First-principles data

Q: What does r2SCAN+rVV10 give for Pd2Si [Fm-3m]?
A: The lowest zone-centre optic mode frequency (negative when imaginary) is 184.5 cm⁻¹.

Task: estimate the SevenNet-l3i5 (machine-learned potential) result for wurtzite CdTe [P6_3mc] (biaxially strained by +2% in the (11-20) plane).
Answer: lowest zone-centre optic mode frequency (negative when imaginary) 28.02 cm⁻¹

Task: estimate the r2SCAN result for ZnHgMg2Te4 [R3m].
Answer: lowest zone-centre optic mode frequency (negative when imaginary) 20.26 cm⁻¹ and lattice thermal conductivity κ⊥ (normal to c) at 300 K 2.928 W m⁻¹ K⁻¹

Q: What does HSE06 give for CdCu2SiS2Te2 [C2] (under uniaxial strain of +2% in the [001] direction)?
A: The lowest zone-centre optic mode frequency (negative when imaginary) is 52.74 cm⁻¹.

Task: estimate the PBEsol result for Sc4SnC2Sb [P-6m2].
Answer: lowest zone-centre optic mode frequency (negative when imaginary) 60.67 cm⁻¹

Task: estimate the SevenNet-0 (machine-learned potential) result for Al3InPSb3 [R3m].
Answer: lowest zone-centre optic mode frequency (negative when imaginary) 34.87 cm⁻¹

Q: What does LDA give for laitakarite (Bi4Se3) [R-3m]?
A: The lowest zone-centre optic mode frequency (negative when imaginary) is 30.04 cm⁻¹.

Q: What does HSE06 give for CdSc2Ag [P4/mmm] (on the lattice of CdY2Ag)?
A: The lowest zone-centre optic mode frequency (negative when imaginary) is 51.61 cm⁻¹.